{"formula": "hydroxylated anatase TiO2(001) surface with a terminal OH density of 4.7 nm⁻²", "case": "reaction O-H* + O-TiI3* → (O)2TiI2* + HI (later ligand exchange; following O-H* + TiI4 → O-TiI3* + HI; the grafted Ti is bonded to one O and one OH of the surface), 1.28 nm² cell", "xc": "HSE06-D3(BJ)//r²SCAN+rVV10", "remark": "r2SCAN+rVV10 missed its lab check on barriers", "Ea [eV]": 0.40, "ΔE‡_rev (adsorbed products) [eV]": 0.34, "overall reaction barrier, maximum energy rise from any state to a subsequent state, including product desorption [eV]": 0.49}
{"formula": "bcc Mo Σ17(530)/[001] symmetric tilt GB with Ti solute atoms", "case": "substituting for Mo, 1.15 solute atoms per nm²", "xc": "r²SCAN + Landauer transport", "remark": "this method missed its lab check on pure metals' clean boundaries; the solute hardly binds there; the solute's site lies off the boundary plane; may not be converged", "change in specific resistance relative to the clean grain boundary [fΩ m²]": 0.062, "area-specific resistance [fΩ m²]": 0.923, "average reflection probability R [%]": 52.5, "Landauer conductance divided by cross-sectional area [×10¹⁵ S/m²]": 0.5687}
{"formula": "glassy Ga2O3", "case": "one triplet O2 molecule, at one cell's bottleneck, centred 2 Å from the nearest atom of the undisturbed glass, closest contact O to Ga 2.14 Å", "xc": "r²SCAN on r²SCAN+rVV10 geometries", "remark": "not checked against measurements; a learned potential made the glass; bonds of the glass change; the search can miss sites where the gas takes an electron or reacts; the gas only turns or shifts at the saddle; a lower path may be missing", "Ea for permeation (highest transition state on the easiest route through the glass vs. the free gas) [eV]": 4.01, "percolation barrier for diffusion through the glass, measured from the deepest site [eV]": 3.08}
{"formula": "InMe3 adsorbed on fluorinated hexagonal La2O3(0001), with 15.0 F per nm²", "case": "coverage 0.83 per nm², intact", "xc": "r²SCAN+rVV10", "remark": "one of several forms of this termination; the surface is metastable, as it has a lower form", "d_min(C_ads-La_surf) [Å]": 3.14, "d_min(In_ads-F_surf) [Å]": 2.27, "maximum adsorption-induced In–C bond length change [Å]": 0.030}
{"formula": "reaction Rh(cod)(Cp)* → Rh(cyclo[CCHCHCHCH])(cod)* + H* on Rh(211) precovered with 7.9 NH per nm²", "case": "1.78 nm² cell, cod: 1,5-cyclooctadiene", "xc": "r²SCAN+rVV10//rev-vdW-DF2", "remark": "the same calculation in rev-vdW-DF2 missed its lab check on clean surfaces' barriers; the slab's lower magnetic state isn't used", "activation barrier relative to the adsorbed reactant [eV]": 0.93, "saddle-point energy with respect to the gaseous reactant [eV]": -0.35}
{"formula": "vacant Si site near the interface between a SiO2 overlayer and Si0.75Ge0.25(110) constrained to the in-plane lattice of Si", "case": "6.5 Å into the Si0.75Ge0.25 from interface 2, at a site bonded to 2 Ge + 2 Si", "xc": "HSE06", "remark": "one site in one model; this method missed its lab check", "vertical charge transition level above the Si0.75Ge0.25 VBM (charge 0 → -1) [eV]": 0.80, "relaxation energy after the vertical transition from charge 0 to -1 [eV]": 0.21, "vertical charge transition level above the Si0.75Ge0.25 VBM (charge -1 → 0) [eV]": 0.37, "relaxation energy after the vertical transition from charge -1 to 0 [eV]": 0.23, "configuration-coordinate difference ΔQ between the 0 and -1 charge states [amu^½ Å]": 4.1}
{"formula": "TiSi", "sg": "Pnma", "case": "Os interstitial migration, axes b < c < a", "xc": "r2SCAN", "remark": "not checked against measurements", "activation energy for migration in the [010] direction [eV]": 1.49, "migration barrier in all three dimensions [eV]": 1.76, "dissolution energy of Os at the rate-limiting saddle point (reference: bulk osmium) [eV]": 5.71}
{"formula": "RuSi", "sg": "Pm-3m", "case": "in compression along [111], other stresses relaxed", "xc": "RPBE", "remark": "past the first instability in r2SCAN", "σ_true (compression positive) at compressive strain ε = 12% [GPa]": 66.3, "σ_true (compression positive) at compressive strain ε = 14% [GPa]": 89.8, "σ_true (compression positive) at compressive strain ε = 16% [GPa]": 117.9, "σ_true (compression positive) at compressive strain ε = 18% [GPa]": 150.8, "σ_true (compression positive) at compressive strain ε = 20% [GPa]": 188.6, "σ_true (compression positive) at compressive strain ε = 22% [GPa]": 230.3}
{"formula": "Mn diffusion along the Σ7 (111) twist grain boundary in fcc Cu", "xc": "r2SCAN", "remark": "this method missed its lab check", "diffusion activation energy along [3-2-1], including any defect formation [eV]": 1.48, "diffusion activation energy along [14-5], including any defect formation [eV]": 1.48, "activation energy in the easiest direction minus the bulk value [eV]": -0.41, "Qgb − Qv + E_seg (minimum over directions, E_seg < 0 for segregation) [eV]": -0.48}
{"formula": "amorphous InGaZnO4 with a surface OH density of 6.9 nm⁻²", "case": "band of the O-H stretch of hydrogen-bonded OH bonded to Ga and In (one mode per cell) at the reacting site after the step O-ZrCl3* + H2O → O-ZrCl2(OH)* + HCl (earlier: ZrCl4 binds at O-H and loses Cl as HCl), 1.2 nm² cell", "xc": "r²SCAN+rVV10", "remark": "such values missed their lab check in r2SCAN+rVV10; one small patch, and a learned potential made the glass; other bonds also changed, which the equation doesn't show; the product may have lower forms", "ω_harm [cm⁻¹]": 3302, "harmonic frequency with H replaced by D [cm⁻¹]": 2409}
{"formula": "clean W(110) surface", "case": "one impact of a neutral 50 eV Ar atom, incident at 55° from the normal, on a line that passes 1.26 Å from W at the top and 1.01 Å from W at the top, slab at 0 K, depths below the host's highest atom, negative above it", "xc": "r²SCAN molecular dynamics", "remark": "one trajectory, not a mean", "distance between the projectile and the closest atom at time 0.8 fs [Å]": 4.30, "distance between the projectile and the closest atom at time 5 fs [Å]": 3.81, "distance between the projectile and the closest atom at time 9.2 fs [Å]": 3.37, "distance between the projectile and the closest atom at time 13.4 fs [Å]": 3.01, "distance between the projectile and the closest atom at time 17.6 fs [Å]": 2.76, "distance between the projectile and the closest atom at time 21.8 fs [Å]": 2.65}
{"formula": "N diffusion along the coincidence interface of Ir(111) with Al-terminated α-Al2O3(0001)", "case": "matched at 3:1 surface cells, rotated by 30°, Al2O3 strained by -1.1% and -1.1%", "xc": "RPBE", "remark": "the same calculation in r2SCAN missed its lab check; an idealized interface; the cell's two interfaces act on each other across the thin layer", "ΔE_sub of N relative to the most stable N state there [eV]": 0.83, "relative stability of the N interstitial (energy above the lowest-energy N state there) [eV]": 0.00}
{"formula": "hydrolysis of the Si–H bond of the silicon cluster model Si(SiH3)3-H in water", "case": "1 further explicit water, in pure water, direct path with no adduct", "xc": "ωB97M-V/C-PCM//B3LYP-D4", "remark": "this method missed its lab check", "ΔG(separated reactants → reactant complex) at 25 °C [kJ mol⁻¹]": 26.6, "relative Gibbs free energy of the TS for Si–O formation, Si–H cleavage and 2 H transfers at 25 °C (separated reactants = 0) [kJ mol⁻¹]": 178.8, "Gibbs free energy of the product complex relative to the separated reactants at 25 °C [kJ mol⁻¹]": -22.0}
{"formula": "extra O atom at an interstitial site near the amorphous HfO2/amorphous SiO2 interface", "case": "4.0 Å into the amorphous SiO2 from interface 1, bonded to 2 O at charge +2, bonded to 3 Hf at charge -2", "xc": "HSE06", "remark": "one site in one model; its depth differs with its charge; this method missed its lab check; includes rebonding", "vertical trap level ET − EV(a-HfO2) for charge +2 → +1 [eV]": 5.10, "relaxation energy after the vertical transition from charge +2 to +1 [eV]": 4.28, "configuration-coordinate difference ΔQ between the +2 and +1 charge states [amu^½ Å]": 10.9}
{"formula": "a shorted capacitor of monoclinic (P21/c) ZrO2 (001) between Pt(110) electrodes", "case": "8 cation planes thick, clamped to the polar phase's lattice, twofold axis a along the polar phase's long axis, fcc Pt strained to fit the film, abrupt single-domain model", "xc": "PBEsol with a finer k-mesh on r²SCAN+rVV10 geometries", "remark": "the same calculation in HSE06 missed its lab check; the electrode is strained by up to 5.3%; an electrode reconstructed", "ΦBn averaged over both interfaces [eV]": 1.48, "hole barrier height averaged over both interfaces [eV]": 2.17}
{"formula": "hydroxylated α-Al2O3(0001) surface with 15.3 bridging OH groups per nm²", "case": "C atom (in C6H14O3V; bonded to 3 H and C; one of 4 alike) of the adsorbed product of the step O-H* + VO(OiPr)3 → O-VO(OiPr)2* + iPrOH, coverage 0.73 per nm²", "xc": "PBEsol ΔSCF on r²SCAN+rVV10 geometries", "remark": "its lab check passed, but had no case like this; the product may have lower forms", "C 1s binding energy (referenced to the vacuum level of the adsorbate-free surface, calibrated to one measured line) [eV]": 289.70}
{"formula": "substitutional Ta on the W sublattice at the (211) twin boundary in C11b WSi2", "case": "one solute atom per 0.85 nm²", "xc": "r2SCAN", "remark": "not checked against measurements", "ΔW_sep per solute atom (Rice-Wang), solute at the most stable site of either fracture surface, negative for embrittlement [eV]": 0.25, "segregation-induced change in ideal work of fracture per unit area, solute at its most stable site on either fracture surface [J m-2]": 0.05, "segregation energy at the free surface for the solute in its preferred site on either fracture surface, zero at a substitutional site in bulk WSi2 (negative = segregates) [eV]": -0.04}
{"formula": "InAl3As4", "sg": "P-43m", "case": "B-on-As substitution, an ordered alloy", "xc": "HSE06", "remark": "not converged with the cell's size", "PL FWHM (300 K, electron capture, initial charge -1) [eV]": 0.29}
{"formula": "amorphous In-Ga-Zn-O (In:Ga:Zn = 10:1:1)", "case": "O atom (bonded to 2 In and 1 Ga; 3.21 Å from the defect) at an O vacancy with one H 2.3 Å away (charge -1; as H on metal; the missing O was bonded to 3 In; the metals nearest to the vacant site are In at 1.5 Å, In at 1.9 Å, In at 2.3 Å, In at 3.1 Å and In at 3.5 Å)", "xc": "r2SCAN", "remark": "such values missed their lab check; a learned potential made the glass; it may ionize in a larger cell; metals trap two of the electrons, and in HSE06 such forms are almost never as stable as charge +1", "NQCC C_Q for ¹⁷O [MHz]": 4.53, "EFG asymmetry parameter η": 0.46}
{"formula": "NbSi2", "sg": "P6_222", "case": "vacancy-assisted Bi migration, on Si's site, paired with a vacancy of Si, rich limits set by the pure elements or spontaneous vacancies, ignoring other compounds", "xc": "PBEsol on r²SCAN geometries", "remark": "the same calculation in r2SCAN missed its lab check; diffusion in real samples may be far faster", "Ea for diffusion, equilibrium cv, Nb-rich [eV]": 2.23, "Ea for diffusion, equilibrium cv, Si-rich [eV]": 3.22}
{"formula": "amorphous oxide of Ga and Zn in the atomic ratio 5:1", "case": "O atom (bonded to 4 Ga; 2.62 Å from the defect) at an O vacancy holding one H (charge +1; as H on metal; the missing O was bonded to 3 Ga; nearest metals Ga at 1.8 Å, Ga at 1.8 Å, Ga at 2.0 Å, Zn at 2.9 Å and Ga at 3.0 Å)", "xc": "HSE06 on r²SCAN geometries", "remark": "such values missed their lab check; a learned potential made the glass; the sign means little, as η is near 1", "NQCC C_Q for ¹⁷O [MHz]": -2.40}
{"formula": "m-HfO2", "case": "interstitial O complexed with a Nb-on-Hf substitution, in its lowest form at each charge", "xc": "r2SCAN", "remark": "the supercell may bias an open shell's anisotropy; not checked against measurements", "min eig(Pij), elastic dipole tensor, q = -2, EF − E_VBM = 0 (positive for expansion) [eV]": -1.6, "intermediate principal value of the elastic dipole tensor (positive = expansive) for charge state -2, Fermi level at the VBM [eV]": 2.0, "largest eigenvalue of the defect force-dipole tensor at charge -2, with the Fermi level at the valence band edge (positive when the defect expands the lattice) [eV]": 9.2}
{"formula": "shorted metal-ferroelectric-metal structure of Pca2_1 Hf0.5Zr0.5O2(001) with W(110) as top and bottom electrodes", "case": "8 cation planes thick, ordered alloy, bcc W strained to fit the film, single domain, polarization counted from cubic fluorite, with Ge in place of all the outermost cations at its top interface, polarized toward the top interface", "xc": "PBEsol on r²SCAN+rVV10 geometries", "remark": "the same calculation in HSE06 missed its lab check; an interface reacted", "Schottky barrier for electrons ΦBn (P away from the contact) [eV]": 1.24, "electron injection barrier at the electrode to which the polarization points [eV]": 1.19, "hole SBH at the interface on the tail side of the polarization vector [eV]": 2.79, "Φp (P pointing toward the interface) [eV]": 2.84}
{"formula": "isolated Co adatom on Ta(110) whose top layer contains Mg at a fraction of 1/4", "xc": "r²SCAN+rVV10", "remark": "functionals disagree on its spin; the added element's arrangement is assumed", "shortest distance to an Ta atom at the most stable adsorption site [Å]": 2.44, "adatom height at the lowest-energy site, relative to the outermost atom of the clean surface [Å]": 1.07, "Bader charge at the lowest-energy site [e]": -0.87, "size of the adatom's Hirshfeld spin moment at its lowest-energy binding site [Bohr magnetons]": 1.45}